Calculations on Ir(CH2CHCH2)(CO)3 adsorbed on Ir(211) precovered with 7.7 CO per nm² (1.82 nm² cell) with rev-vdW-DF2 (remark: an adsorbed state may be short-lived; it may split as it lands) yield a longest C-O bond length within the adsorbate of 1.18 Å.
With rev-vdW-DF2, we obtain for Co(CO)3(NO) adsorbed on Co/Si-terminated CoSi(100) precovered with 2.6 N(CH3)2 per nm² (1.17 nm² cell) (remark: a pose with a barely broken bond is lower; an adsorbed state may be short-lived; it may split as it lands) a longest C-O bond length within the adsorbate of 1.18 Å, a Co-N bond length within the adsorbate of 1.86 Å and a N-O bond length within the adsorbate of 1.42 Å.